Computed values

compound & space group & case & functional & result \\
\hline
Al3Sc5 (110) surface & No. 123 & 11.0 Å film & DFT-PBEsol & DOS within ~0.2 eV of EF 1.190 states/eV per atom \\
In3MgBa (100) surface & No. 119 & 9.5 Å film & mTASK & DOS within ~0.2 eV of EF 0.344 states/eV per atom \\
Hf2CSe & P63/mmc & - & HSEsol & DOS within ~0.2 eV of EF 0.158 states/eV per atom \\
W2Ti2CN & No. 119 & - & vdW-DF & DOS within ~0.2 eV of EF 0.744 states/eV per atom \\
NiTiHf2 & No. 123 & - & SG4 & DOS within ~0.2 eV of EF 1.105 states/eV per atom; average vF 2.689 10⁵ m/s \\
ZnRhSc2 & No. 123 & - & DFT-PBEsol & DOS within ~0.2 eV of EF 0.652 states/eV per atom; average vF 4.400 10⁵ m/s; GH 43.93 GPa; aggregate Young's modulus Y (VRH) 116.0 GPa; elastic tensor component C11 151.3 GPa; elastic tensor component C12 94.08 GPa \\
ZnCuLa2Si2 & No. 187 & - & optPBE-vdW & DOS within ~0.2 eV of EF 0.848 states/eV per atom \\
Sn2ZnSr & No. 11 & - & r2SCAN+SOC & DOS within ~0.2 eV of EF 0.223 states/eV per atom \\